{"compound": "HfTe", "space_group": "P4/nmm", "method": "r2SCAN+rVV10", "ρλ along the worst axis [×10⁻¹⁶ Ω m²]": 41.9}
{"compound": "Zn6Au4Sr", "space_group": "P-6m2", "method": "DFT-r2SCAN", "ρλ along the worst axis [×10⁻¹⁶ Ω m²]": 15.1}
{"compound": "Ba3AuIn2", "space_group": "C2/c", "method": "DFT-r2SCAN", "ρλ along the worst axis [×10⁻¹⁶ Ω m²]": 81.2}
{"compound": "rutile niobium dioxide", "space_group": "P4_2/mnm", "method": "DFT-r2SCAN", "ρλ along the worst axis [×10⁻¹⁶ Ω m²]": 19.9}
{"compound": "ZnIr5Fe4", "space_group": "P4/mmm", "method": "DFT-r2SCAN", "ρλ along the worst axis [×10⁻¹⁶ Ω m²]": 25.1}
{"compound": "Sc4PdCu2Zn", "space_group": "R-3m", "method": "DFT-r2SCAN", "ρλ along the worst axis [×10⁻¹⁶ Ω m²]": 13.4}
{"compound": "MoSb", "space_group": "P4/nmm", "method": "r2SCAN+rVV10", "ρλ along the worst axis [×10⁻¹⁶ Ω m²]": 110}
{"compound": "PtPdMg", "space_group": "P6_3/mmc", "method": "DFT-r2SCAN", "ρλ along the worst axis [×10⁻¹⁶ Ω m²]": 18.1}